Calculated properties

CCSD(T)//ωB97X-D3(BJ) run on gas-phase dissociative electron attachment e⁻ + GeMe3(OSiH3) → GeMe2(OSiH3) + CH3⁻ (remark: not checked against measurements) finished: thermochemical threshold energy at 0 K = 3.44 eV
r2SCAN+rVV10//rev-vdW-DF2 run on the reaction Si3H8* → SiH3SiH2SiH2* + H* on Si-terminated Mo3Si(110) precovered with 3.0 CO per nm², 1.35 nm² cell (remark: not checked against measurements; it may split as it lands) finished: reaction energy (each species adsorbed separately) = -0.09 eV
r²SCAN run on Si2N2O in Cmc21, B on Si's site next to C on N's site, charge 0 (remark: such values missed their lab check) finished: initial-state O 1s binding-energy shift from the perfect crystal (one atom 1.8 Å from the defect's centre) = 0.01 eV, initial-state N 1s binding-energy shift from the perfect crystal (mean over 2 atoms 2.0 Å from the defect's centre) = -0.41 eV, initial-state N 1s binding-energy shift from the perfect crystal (one atom 3.0 Å from the defect's centre, the lower in value of 2 sorts there) = 0.16 eV, initial-state N 1s binding-energy shift from the perfect crystal (one atom 3.0 Å from the defect's centre, the higher in value of 2 sorts there) = 0.35 eV, initial-state O 1s binding-energy shift from the perfect crystal (one atom 3.1 Å from the defect's centre, the lower in value of 2 sorts there) = 0.21 eV, initial-state O 1s binding-energy shift from the perfect crystal (one atom 3.1 Å from the defect's centre, the higher in value of 2 sorts there) = 0.40 eV
harmonic transition-state theory on r2SCAN+rVV10//rev-vdW-DF2 run on reaction Al(CH3CH(CH2)CH3)3I* → Al(CH3CH(CH2)CH3)2I* + CH3CH(CH2)CH3* on Al/Cu-terminated η2-CuAl(001) (axes b < c < a) (remark: the same calculation in rev-vdW-DF2 missed its lab check on barriers; no saddle was found on the path) finished: log10 of the forward rate constant in s⁻¹ (200 °C) = 7.0, log10 of the forward rate constant in s⁻¹ (300 °C) = 8.3, log10 of the forward rate constant in s⁻¹ (400 °C) = 9.2, log10 of the backward rate constant in s⁻¹ (300 °C, per site at unit coverages) = 0.4
r2SCAN+rVV10 run on hydroxylated α-Al2O3(0001), with 15.3 bridging OH per nm², band of the O-H stretch of hydrogen-bonded OH bonded to two Al and Ru (the higher in wavenumber of 2 such; one mode per cell) at the reacting site after the step O-H* + RuCp2 → O-Ru(C5H5)* + CpH, 1.4 nm² cell (remark: such values missed their lab check in r2SCAN+rVV10; the product may have lower forms) finished: harmonic wavenumber = 3644 cm-1, harmonic wavenumber with D in place of H = 2653 cm-1
HSE06 on r2SCAN geometries run on amorphous In-Zn-O with In:Zn = 1:3, O atom (bonded to 1 In and 3 Zn; 2.90 Å from the defect) at interstitial H (charge +1; as a hydroxyl; nearest metals Zn at 2.4 Å, Zn at 2.5 Å, Zn at 2.7 Å, In at 2.8 Å and Zn at 3.0 Å) (remark: such values missed their lab check; a learned potential made the glass) finished: quadrupole coupling C_Q of ¹⁷O = 2.25 MHz
B3LYP-D4/C-PCM with no outer waters run on [Fe(C2HO4)(H2O)4]⁺ in aqueous solution, octahedral, quintet, ligand bound by 2 carboxyl O, protonated at carboxyl O; ligand, in any protonation state: oxalate finished: O-H bond length of the most positive H = 0.982 Å, zero-point energy = 353.1 kJ/mol, coordination number of Fe = 6
PBEsol on r2SCAN geometries run on GaP in F-43m, P primary knock-on atom (PKA), individual trajectory, 144-atom cell, T = 0 K, struck atom bound to 4 Ga atoms and given 11.9 eV of kinetic energy, directed about 3° from [111] and 68° from the direction of a bonding partner, Ga atom 4.0 Å forward along the recoil axis at a lateral offset of 2.0 Å (remark: not checked against measurements) finished: energy stored in the relaxed damage = 3.21 eV
r2SCAN on HSE06 geometries run on m-ZrO2, Te on the O site (TeO), charge -1, spin 1/2, on the O site with 3 Zr at a mean 2.09 Å, about C1 symmetry, nucleus: O with 4 Zr at 2.14 to 2.23 Å, 2.14 Å from the atom with the most spin (remark: in a test radical the isotropic part was over 25% off the all-electron value) finished: isotropic ¹⁷O hyperfine coupling a = -0.97 MHz, axial ¹⁷O hyperfine coupling b (A∥ = a + 2b) = -2.92 MHz
DD-r2SCAN run on wurtzite GaN in P63mc, O on N's site next to a vacancy of N, net spin 1 μB at charge +1 and 0 μB at charge 0 (remark: such values missed their lab check) finished: emission width at 0 K (hole capture at charge 0) = 0.41 eV
r2SCAN+rVV10 run on rock-salt Zn0.67Mg0.33O with 4.17% Ti substitution and 4.17% compensating cation vacancies (both per cation site), zero external stress, random alloy modelled by one Zn28Mg16Ti2O48 SQS finished: mean Bader charge of Zn = 1.33 e, mean Bader charge of Mg = 1.75 e, mean Bader charge of Ti = 2.33 e, mean Bader charge of O = -1.45 e
r²SCAN run on CoFe in Pm-3m, stretched along [100], otherwise unconstrained finished: true tensile stress (at 1% tensile strain) = 2.18 GPa, true tensile stress (at 2.5% tensile strain) = 4.97 GPa, true tensile stress (at 5% tensile strain) = 9.42 GPa, true tensile stress (at 7.5% tensile strain) = 13.2 GPa, true tensile stress (at 10% tensile strain) = 16.1 GPa, true tensile stress (at 12.5% tensile strain) = 19.0 GPa